Simulation summary

An O atom (bonded to 1 In, 2 Ga and 1 Zn at 1.83 to 2.24 Å) in low-density a-InGaZnO4 model with ρ = 5.53 g·cm⁻³ (defect-free, melt-quenched sample 2) was studied in r2SCAN with semicore states (remark: such values missed their lab check; a learned potential made the glass), where its nuclear quadrupole coupling constant C_Q of ¹⁷O equals -3.13 MHz.